Simulation summary

Task: estimate the r2SCAN+D3(BJ) result for InGa3Se4I4 (P1).
Answer: crystallographic density Dx 4.828 g/cc, mean nearest-neighbour (NN) spacing 2.502 Å, unit-cell parameter a 7.878 Å, b 7.943 Å, unit-cell parameter c 8.172 Å and mean interatomic distance between gallium and its 4 nearest neighbouring atoms 2.481 Å

Task: estimate the r2SCAN+rVV10 result for MgCd4Te5 (R3m) (+0.75% [1-100] uniaxial strain).
Answer: E(ε) − E(0) 0.233 meV atom⁻¹ and applied uniaxial stress (σ > 0 for tension) 0.291 GPa

In the lab, LiBF4 (orthorhombic) shows a density of 1.967 g/cm³.
Task: estimate the HSE06 result for lithium borofluoride (Cmcm).
Answer: crystallographic density Dx 2.318 g/cc, mean nearest-neighbour (NN) spacing 1.489 Å, unit-cell parameter a 6.195 Å, b 7.215 Å, unit-cell parameter c 6.011 Å and Li-site bond length averaged over the 8 nearest neighbours 2.317 Å

Task: estimate the PBEsol+SOC result for Mo2TiTe6 (R-3).
Answer: average DOS within approximately ±0.4 eV of the Fermi level 0.590 states/eV per atom